compound  case  theory  remark  log10(k<sub>Eyring</sub>/s⁻¹) per bond at 80 °C with 1 mol/L etchant
Si–O bond cleavage by HF in the low-k organosilicate cluster model Si(CH<sub>3</sub>)<sub>3</sub>-OSiH<sub>3</sub> in aqueous solution  3 further explicit waters, etchant at 1 mol/L, associative path  LC-ωPBE-D3(BJ)/SMD//B3LYP-D4  this method missed its lab check; the change with temperature is unreliable  -5.1